* Ge2Si(0 0 1) slab (P21), 11.7 Å film, hydrogen-capped: DFT (PBEsol) electron affinity 3.8 eV
* LaOH(11-20) slab (R-3m), 4.0 Å film: hybrid DFT (HSE06) electron affinity 1.0 eV
* CaBi2O4 (Fdd2), (110) surface, 8.2 Å film: DFT (r2SCAN) electron affinity 1.9 eV
* BaZnOS(1 0 0) slab (Pca21), 15.6 Å film: vdW-DF3-opt1 electron affinity 2.7 eV
* PbZrF6(1 1 0) slab (Cmme), 6.2 Å film: r2SCAN+rVV10 electron affinity 2.8 eV
* LuYO4, (010)-oriented film, about 7 Å thick (on the ordered crystal's own axes), with Sc for the outermost Lu: hybrid DFT (HSE06) electron affinity 1.3 eV
* ordered K0.5Li0.5CuCl2(0 0 1) slab (I222), 16.0 Å film: DFT-LDA electron affinity 3.2 eV
* LaVO4(0 0 1) slab (I41/a), 11.9 Å film: DFT (PBEsol) electron affinity 3.9 eV
* KHBr2(11-20) slab (P63/mmc), 5.1 Å film: r2SCAN+rVV10 electron affinity 1.5 eV
* ordered Ga0.4Al0.6As0.8Sb0.2(0 1 0) slab (Imm2), 6.1 Å film: DFT (r2SCAN) electron affinity 4.9 eV
* Rb2MgCl2Br2(1 0 0) slab (I4/mmm), 12.5 Å film: DFT (r2SCAN) electron affinity 1.5 eV
* orthorhombic gersdorffite (NiAsS), (1 0 0) surface, 5.6 Å film: hybrid DFT (HSE06) (remark: doubtful) electron affinity 5.1 eV
* ZrSnO4(0 0 1) slab (C2/c), 7.6 Å film: DFT (r2SCAN) electron affinity 3.7 eV
* Al3BNP3(0 1 0) slab (Cm), 3.5 Å film: r2SCAN+D4 electron affinity 3.4 eV
* ordered ReS0.5Se0.5Te (P-1), isolated sheet, 3 layers: mBEEF electron affinity 4.3 eV
* β-CsBiS2(0 0 1) slab, 10.8 Å film: hybrid DFT (HSE06) electron affinity 2.2 eV